Computed values

HfCoNiSi2 [I-4m2] / PBEsol / lattice constant a 3.683 angstrom / cell length c 9.646 angstrom
MgCdSn$_{2}$O$_{6}$ [R3], neutral interstitial Cu, 40-atom cell, from the pure elements / PBE / formation energy 3.07 eV
YTaBr$_{4}$Cl$_{4}$ [P2] / LDA / electron effective mass m* 1.59 m_0
SnGeSiN4 [P21/m] / PBE / electron effective mass m* 0.28 m_0
(0001)-oriented Ti$_{2}$O$_{3}$ surface [R$\bar{3}$c], 6.9 Å film / PBEsol+D3(BJ) / work function 3.13 eV [measured: Ti2O3 (R-3c): work function 3.9 eV (single crystal, (10-12) face, UHV cleaved)]
InGaTe$_{2}$ [R$\bar{3}$m] / BLYP (remark: doubtful: it includes the strain energy of another functional's geometry) / heat of formation -0.15 eV per atom
TiNbAl4 [Amm2], (010) surface, 5.9 Å film / PBEsol (remark: doubtful: it includes the strain energy of another functional's geometry) / γ$_{surf}$ 2.09 J m⁻²
InGa$_{3}$Se$_{4}$ [Cm] / PET-OMat-S+D3(BJ) (machine-learned potential) / VRH shear modulus G 17.56 GPa / VRH Young's modulus 44.19 GPa / Voigt-Reuss-Hill Poisson ratio ν$_{VRH}$ 0.258